When tricarbonyl(trimethylenemethane)ruthenium adsorbed on a full inhibitor layer of butanethiol (bound by BuSH → C4H9S* + ½ H2; 5.0 per nm²) on Mo(110) + (2×1)-O(3-fold hollow) at θ = 1/2 (1.82 nm² cell) is calculated with transition-state theory on optB88-vdW//r2SCAN+rVV10 (remark: not checked against measurements; with estimated vibrations), the log10[k_des,mol (s⁻¹)] at 150 °C is 10.1, the log10[k_des,mol (s⁻¹)] at 250 °C is 11.6 and the log10[k_des,mol (s⁻¹)] at 350 °C is 12.5. We ran rev-vdW-DF2//r2SCAN+rVV10 on the reaction MoO2Cl2 → MoO2Cl* + Cl* at a full inhibitor layer of butanethiol (bound by BuSH + F* → C4H9S* + HF; 4.2 per nm²) on amorphous HfO2 with a surface F density of 6.7 nm⁻² (1.19 nm² cell) (remark: not checked against measurements; one patch of a glass that a learned potential made; other bonds change too; the slab has a lower form) and found that its reaction energy with the products still adsorbed, referenced to the separated reactants is 0.02 eV. When tricarbonyl(trimethylenemethane)ruthenium adsorbed on a full inhibitor layer of octylphosphonic acid (bound by OctPO3H2 + OH* → PC8H18O3* + H2O; 4.1 per nm²), less one molecule per cell, on non-crystalline SiO2 with 4.1 surface OH groups per square nanometer (1.45 nm² cell) is calculated with r2SCAN+rVV10 (remark: not checked against measurements; one patch of a glass that a learned potential made; the reference layer relaxed to a lower form; the slab has a lower form), the energy change on adsorption of the intact molecule (negative if bound) is -0.56 eV. We ran transition-state theory on optB88-vdW//r2SCAN+rVV10 on the reaction C8H10N* + H2O → PhNMe2 + OH* at a full inhibitor layer of N,N-dimethylaniline (bound by PhNMe2 → C8H10N* + ½ H2; 2.0 per nm²) on W (110), bare (1.48 nm² cell, gas at 10 Pa) (remark: r2SCAN+rVV10 missed its lab check on layers' densities and losses; a higher saddle may lie on the way; a lower path may exist) and found that its Arrhenius activation energy Ea with the adsorbed state as initial state, T = 250 °C is 1.28 eV, its base-10 logarithm of the unimolecular rate constant from the adsorbed state in s⁻¹ at 250 °C is -2.4, its log10(k_−1/s⁻¹) for the reverse step at 250 °C is 1.6 and its log10 of the reactive sticking probability at 250 °C is -14.3. When the reaction O-H* + RuCpEt(CO)2 → O-Ru(C5H5)(CO)2* + C2H6 (RuCpEt(CO)2 = dicarbonyl(cyclopentadienyl)(ethyl)ruthenium) on (0001) surface of wurtzite CoO bearing 5.7 bridging OH groups per square nanometre, representing cobalt native oxide (1.40 nm² cell) is calculated with HSE06-D3(BJ)//r2SCAN+rVV10 (remark: r2SCAN+rVV10 missed its lab check on barriers), the energy barrier with respect to the adsorbed state is 1.75 eV and the apparent barrier (transition state vs. separated reactants) is 0.92 eV. We ran transition-state theory on optB88-vdW//r2SCAN+rVV10 on the reaction Ru(cymene)(chd) → Ru(cymene)* + chd* (Ru(cymene)(chd) = (1,3-cyclohexadiene)(p-cymene)ruthenium) at a full inhibitor layer of bis(dimethylamino)dimethylsilane (bound by SiMe2(NMe2)2 → SiC4H12N* + C2H6N*; 1.1 per nm²) on bare TiN(100) surface (1.78 nm² cell, gas at 10 Pa) (remark: not checked against measurements; a spectator ligand has slipped on or left its metal; an unconfirmed saddle; other bonds change too; with estimated vibrations) and found that its log10(k_−1/s⁻¹) for the reverse step at 250 °C is -1.2. We ran transition-state theory on r2SCAN+rVV10 on the reaction Ru(EtCp)2 → C14H17Ru* + H* (by C-H scission; Ru(EtCp)2 = bis(ethylcyclopentadienyl)ruthenium) at a full inhibitor layer of chlorotrimethylsilane (bound by SiMe3Cl → SiC3H8Cl* + ½ H2; 2.5 per nm²), less one molecule per cell, on Ru (0001), bare (1.57 nm² cell, gas at 10 Pa) (remark: not checked against measurements; the inhibitors move aside, over an unknown barrier; with estimated vibrations) and found that its Arrhenius activation energy Ea with the adsorbed state as initial state, T = 250 °C is 0.29 eV, its log₁₀ of the Arrhenius prefactor for the surface reaction starting from the adsorbed state, in s⁻¹, at 250 °C is 13.1, its base-10 logarithm of the unimolecular rate constant from the adsorbed state in s⁻¹ at 250 °C is 10.3, its log10(k_−1/s⁻¹) for the reverse step at 250 °C is 7.2 and its log10 of the reactive sticking probability at 250 °C is -1.1. When the reaction Ru(acac)2(CO)2 → Ru(acac)2(CO)* + CO* (Ru(acac)2(CO)2 = bis(acetylacetonato)dicarbonylruthenium) on Pt (111), bare (1.67 nm² cell, gas at 10 Pa) is calculated with transition-state theory on r2SCAN+rVV10 (remark: this method missed its lab check on sticking probabilities; the adsorbed molecule has a nearly broken bond; with estimated vibrations), the log₁₀ of the Arrhenius prefactor for the surface reaction starting from the adsorbed state, in s⁻¹, at 250 °C is 12.5 and the base-10 logarithm of the unimolecular rate constant from the adsorbed state in s⁻¹ at 250 °C is 4.5. We ran transition-state theory on HSE06-D3(BJ)//r2SCAN+rVV10 on the reaction Ru(tmm)(CO)3 → Ru(tmm)(CO)2* + CO (Ru(tmm)(CO)3 = tricarbonyl(trimethylenemethane)ruthenium) at a full inhibitor layer of (dimethylamino)trimethylsilane (bound by SiMe3(NMe2) → SiMe3(NMe2)*; 0.9 per nm²) on amorphous Al2O3 with a surface F density of 7.2 nm⁻² (1.11 nm² cell, gas at 10 Pa) (remark: not checked against measurements; one patch of a glass that a learned potential made; the slab has a lower form; with estimated vibrations) and found that its log10(r_net / s⁻¹) per site at 150 °C, competing reactions neglected is -11.7, its log10(r_net / s⁻¹) per site at 250 °C, competing reactions neglected is -9.5 and its log10(r_net / s⁻¹) per site at 350 °C, competing reactions neglected is -7.9. We ran transition-state theory on r2SCAN+rVV10 on the reaction [C4H9S]* + Si(OH)(OtBu)3 → OH* + [C4H9S]Si(OtBu)3 (Si(OH)(OtBu)3 = tris(tert-butoxy)(hydroxy)silane) at a full inhibitor layer of butanethiol (bound by BuSH → C4H9S* + ½ H2; 6.1 per nm²) on Cu (111), bare (1.48 nm² cell, gas at 10 Pa) (remark: not checked against measurements; a surface atom is drawn up, over an unknown barrier; an inhibitor lifts off the surface, over an unknown barrier; from a constrained structure, not a true saddle; with estimated vibrations) and found that its log₁₀ of the Arrhenius prefactor for the surface reaction starting from the adsorbed state, in s⁻¹, at 250 °C is 14.1 and its base-10 logarithm of the unimolecular rate constant from the adsorbed state in s⁻¹ at 250 °C is -34.5. When the reaction Ru(PhEt)(Et-chd) → RuC8H12* + C8H10* (and then C8H10 leaves to the gas; Ru(PhEt)(Et-chd) = (1-ethyl-1,4-cyclohexadiene)(ethylbenzene)ruthenium) on non-crystalline Ta2O5 with 4.7 surface OH groups per square nanometer (1.27 nm² cell, gas at 10 Pa) is calculated with transition-state theory on r2SCAN+rVV10 (remark: not checked against measurements; one patch of a glass that a learned potential made; the slab has a lower form), the Ea for desorption of the gaseous product (Arrhenius, 250 °C) is 0.63 eV, the log10 of the pre-exponential factor for product desorption in s⁻¹ at 250 °C is 17.3 and the 250 °C desorption rate constant of the gaseous product, as log10(k/s⁻¹) is 11.2. When the reaction MoO2Cl2 → MoOCl2* + O* at a full inhibitor layer of aniline (bound by aniline → C6H6N* + ½ H2; 3.0 per nm²) on Rh (111), bare (0.99 nm² cell) is calculated with optB88-vdW//r2SCAN+rVV10 (remark: not checked against measurements; an unconfirmed saddle; its electronic state is in doubt; r2SCAN+rVV10's magnetism here may be an artefact), the apparent barrier (transition state vs. separated reactants) is 0.28 eV, the energy barrier with respect to the adsorbed state is 1.34 eV and the ΔETS = ETS(with inhibitor) − ETS(without inhibitor), best site on each surface is 1.32 eV. We ran transition-state theory on HSE06-D3(BJ)//r2SCAN+rVV10 on the reaction Hf(NMe2)4 → Hf(NMe2)3* + NMe2* (Hf(NMe2)4 = tetrakis(dimethylamido)hafnium) at a full inhibitor layer of pyridine (bound by pyridine → C5H4N* + H*; 2.0 per nm²) on amorphous MoO3, OH coverage 4.1 nm⁻² (native MoOx model) (1.46 nm² cell, gas at 10 Pa) (remark: not checked against measurements; a structure isn't fully relaxed; a surface atom is drawn up, over an unknown barrier; from a constrained structure, not a true saddle; its electronic state is in doubt; one patch of a glass that a learned potential made; the product can fall back, so it assumes a further step that takes 1 s; with estimated vibrations) and found that its log10(r_net / s⁻¹) per site at 150 °C, competing reactions neglected is -5.6, its log10(r_net / s⁻¹) per site at 250 °C, competing reactions neglected is -5.7 and its log10(r_net / s⁻¹) per site at 350 °C, competing reactions neglected is -7.1. We ran r2SCAN+rVV10 on bis(ethylcyclopentadienyl)ruthenium adsorbed on Ir (111), bare (1.02 nm² cell) (remark: crowded by its periodic images; the adsorbed molecule has a nearly broken bond) and found that its energy change on adsorption of the intact molecule (negative if bound) is -2.97 eV. We ran r2SCAN+rVV10 on H2O adsorbed on a full inhibitor layer of bis(dimethylamino)dimethylsilane (bound by SiMe2(NMe2)2 → SiC4H12N* + C2H6N*; 1.3 per nm²) on bare C54-TiSi2(001) (1.57 nm² cell) (remark: this method missed its lab check on layers' densities and losses; the slab has a lower form) and found that its energy change on adsorption of the intact molecule (negative if bound) is -0.79 eV. We ran r2SCAN+rVV10 on the reaction [C4H9S]* + HfCl4 → Cl* + [C4H9S]HfCl3 at a full inhibitor layer of butanethiol (bound by BuSH + NH2* → C4H9S* + NH3; 3.4 per nm²), less one molecule per cell, on Si(100)-(2×1), with one NH2 and one H on each dimer, and every NH2 on the same side of the row (1.18 nm² cell) (remark: not checked against measurements; an unconfirmed saddle) and found that its apparent barrier (transition state vs. separated reactants) is -0.09 eV and its energy barrier with respect to the adsorbed state is 1.38 eV. When the reaction O-H* + Ru(PhEt)(Et-chd) → O-Ru(PhEt)(Et-chd·H)* (Ru(PhEt)(Et-chd) = (1-ethyl-1,4-cyclohexadiene)(ethylbenzene)ruthenium) on fully OH-covered 4H-SiC(0001) with one OH on each top Si site (0.98 nm² cell) is calculated with HSE06-D3(BJ)//r2SCAN+rVV10 (remark: not checked against measurements; on the hexagonally stacked one of this polytype's two terraces), the reaction energy with the products still adsorbed, referenced to the separated reactants is 0.50 eV. We ran HSE06-D3(BJ)//r2SCAN+rVV10 on the reaction MoO2(acac)2 → MoO2(acac)* + acac* (MoO2(acac)2 = bis(acetylacetonato)dioxomolybdenum) on amorphous WO3 with 4.1 OH per nm² (a model of tungsten's native oxide) (1.46 nm² cell) (remark: r2SCAN+rVV10 missed its lab check on barriers; a higher saddle may lie on the way; an approximate top, which may be no true saddle; one patch of a glass that a learned potential made) and found that its energy barrier with respect to the adsorbed state is 0.75 eV and its apparent barrier (transition state vs. separated reactants) is -0.74 eV. When the reaction [C8H18O3P]* + Mo(CO)6 → [C8H18O3P]Mo(CO)5* + CO at a full inhibitor layer of octylphosphonic acid (bound by OctPO3H2 + NH2* → PC8H18O3* + NH3; 4.3 per nm²), less one molecule per cell, on amorphous Si3N4 with 4.3 NH2 and 4.3 NH per nm² (1.16 nm² cell) is calculated with rev-vdW-DF2//r2SCAN+rVV10 (remark: not checked against measurements; its edge-sharing tetrahedra may be unusually reactive; one patch of a glass that a learned potential made; the reference layer relaxed to a lower form; the slab has a lower form), the apparent barrier (transition state vs. separated reactants) is 1.66 eV, the energy barrier with respect to the adsorbed state is 2.09 eV, the reaction energy with the products still adsorbed, referenced to the separated reactants is 0.85 eV and the energy of the separated products relative to the separated reactants is 0.86 eV. When the reaction MoO2Br* + H2 → MoHO2* + HBr on AlN(0001), with NH2 on three in four of the top Al atoms and NH3 on the rest, carrying the product of N-H* + MoO2Br2 → N-MoO2Br* + HBr (1.00 nm² cell) is calculated with ωB97M-V//r2SCAN+rVV10 (remark: not checked against measurements; an unconfirmed saddle; the polar slab has an unscreened field; the precursor's own reaction is doubtful), the energy barrier with respect to the adsorbed state is 1.66 eV and the apparent barrier (transition state vs. separated reactants) is 1.57 eV. When the reaction O-H* + HfCl4 → O-HfCl3* + HCl at a full inhibitor layer of (dimethylamino)trimethylsilane (bound by SiMe3(NMe2) + H* → SiC3H9* + C2H7N; 2.3 per nm²), less one molecule per cell, on hydroxylated rutile SnO2(110), with 4.7 terminal OH and 4.7 bridging OH per nm² (1.29 nm² cell, gas at 10 Pa) is calculated with transition-state theory on r2SCAN+rVV10 (remark: not checked against measurements; an unconfirmed saddle; sensitive to the slab's thickness; with estimated vibrations), the Arrhenius activation energy Ea with the adsorbed state as initial state, T = 250 °C is 0.84 eV, the log₁₀ of the Arrhenius prefactor for the surface reaction starting from the adsorbed state, in s⁻¹, at 250 °C is 13.1, the base-10 logarithm of the unimolecular rate constant from the adsorbed state in s⁻¹ at 250 °C is 5.0, the log10(k_−1/s⁻¹) for the reverse step at 250 °C is 10.7 and the log10 of the reactive sticking probability at 250 °C is 0.0.